[DFT (r2SCAN)] orthorhombic Ca6PtAu (space group Amm2, No. 38): mean Bader basin volume V_Bader of Ca = 23.1 Å³, mean Bader basin volume V_Bader of Pt = 56.9 Å³, mean Bader basin volume V_Bader of Au = 59.4 Å³
[DFT (r2SCAN)] orthorhombic Au3In2Si (space group Cmcm, No. 63): mean Bader basin volume V_Bader of Au = 22.9 Å³, mean Bader basin volume V_Bader of In = 19.8 Å³, mean Bader basin volume V_Bader of Si = 14.3 Å³
[DFT (r2SCAN)] AuCu3-type uranium trialuminide: mean Bader basin volume V_Bader of U = 23.6 Å³, mean Bader basin volume V_Bader of Al = 18.4 Å³
[DFT (r2SCAN)] orthorhombic ScZr2FeCu2Al3 (space group Amm2, No. 38): mean Bader basin volume V_Bader of Sc = 11.4 Å³, mean Bader basin volume V_Bader of Zr = 15.5 Å³, mean Bader basin volume V_Bader of Fe = 24.8 Å³, mean Bader basin volume V_Bader of Cu = 22.9 Å³, mean Bader basin volume V_Bader of Al = 12.0 Å³
[r²SCAN+rVV10] trigonal RbHgAsCl6 (space group P312, No. 149): mean Bader basin volume V_Bader of Rb = 28.9 Å³, mean Bader basin volume V_Bader of Hg = 19.8 Å³, mean Bader basin volume V_Bader of As = 14.1 Å³, mean Bader basin volume V_Bader of Cl = 32.7 Å³
[DFT (r2SCAN)] orthorhombic LaAl2CmO6 (space group Imm2, No. 44): mean Bader basin volume V_Bader of La = 16.3 Å³, mean Bader basin volume V_Bader of Al = 3.1 Å³, mean Bader volume per curium atom = 15.9 Å³, mean Bader basin volume V_Bader of O = 11.5 Å³
[r²SCAN+rVV10] monoclinic VMoTe4 (space group Cm, No. 8): mean Bader basin volume V_Bader of V = 11.0 Å³, mean Bader basin volume V_Bader of Mo = 16.1 Å³, mean Bader basin volume V_Bader of Te = 30.6 Å³
[DFT (r2SCAN)] tetragonal strontium sulphate (space group I41/a, No. 88): mean Bader basin volume V_Bader of Sr = 16.6 Å³, mean Bader basin volume V_Bader of S = 3.3 Å³, mean Bader basin volume V_Bader of O = 14.2 Å³
[r²SCAN+U+rVV10] monoclinic Ti2Br3Cl3 (space group Pm, No. 6): mean Bader basin volume V_Bader of Ti = 9.5 Å³, mean Bader basin volume V_Bader of Br = 34.9 Å³, mean Bader basin volume V_Bader of Cl = 30.2 Å³
[DFT (r2SCAN)] tetragonal V4MnIr5 (space group P4/mmm, No. 123): mean Bader basin volume V_Bader of V = 9.0 Å³, mean Bader basin volume V_Bader of Mn = 10.1 Å³, mean Bader basin volume V_Bader of Ir = 18.2 Å³
[r²SCAN+U] Sr5Fe4MoO15 (space group C2/m): mean Bader basin volume V_Bader of Sr = 15.5 Å³, mean Bader basin volume V_Bader of Fe = 7.0 Å³, mean Bader basin volume V_Bader of Mo = 8.1 Å³, mean Bader basin volume V_Bader of O = 12.3 Å³
[r²SCAN+rVV10] monoclinic C6H10CdCl4N2 (space group P21/c, No. 14): mean Bader basin volume V_Bader of N = 13.3 Å³, mean Bader basin volume V_Bader of H = 4.1 Å³, mean Bader basin volume V_Bader of Cd = 15.6 Å³, mean Bader basin volume V_Bader of C = 10.9 Å³, mean Bader basin volume V_Bader of Cl = 31.2 Å³